Simulation summary

Li2AgB2 (R-3m) by r²SCAN → net magnetization 0.00 Bohr magnetons per atom
Ce3Ni2B2N3 (I4/mmm, No. 139) by PBE → net magnetization 0.00 Bohr magnetons per atom
Ba4Mn3O9 (Imm2) by r2SCAN+U → net magnetization 0.00 Bohr magnetons per atom
cubic double perovskite NaBa2OsO6 by r²SCAN → ΔE for O2 release 4.03 eV per molecule, first-stage gravimetric O2 release capacity 2.4 %